r2SCAN and r2SCAN+rVV10 run on SrAl2Te2Se2 (space group No. 66) finished: static dielectric constant = 10.9
r2SCAN with spin–orbit coupling run on MgZrPt2Sb2 (space group No. 122) (remark: The undoped crystal's own electrons and holes change the coefficient by 10 μV/K or more up to 10¹⁹ per cm³ at 600 K and up to 10¹⁹ at 900 K, and the second set's often at heavier doping and lower temperature too. Those values hang on the gap, and on giving electrons and holes the same relaxation time. HSE06 gives these bands a gap of 0.46 eV) finished: undoped Seebeck coefficient (300 K) = -100 μV/K, undoped Seebeck coefficient (600 K) = -17 μV/K, undoped Seebeck coefficient (900 K) = 46 μV/K